Simulation summary

| formula | system | method | remark | Al-Se distance (Al with 4 neighbors) [Å] | Al-S distance (Al with 4 neighbors) [Å] | Ga-S distance (Ga with 6 neighbors) [Å] | Ga-Se distance (Ga with 6 neighbors) [Å] |
|---|---|---|---|---|---|---|---|
| monolayer AlGaS2Se in the α-In2Se3 structure (bottom to top: S-Al-Se-Ga-S) | relaxed from polar initial positions, fourfold metal on the lower side, sixfold on the upper | r2SCAN+rVV10 | not checked against measurements; another form is lower than the polar one | 2.29 | 2.32 | 2.38 | 2.68 |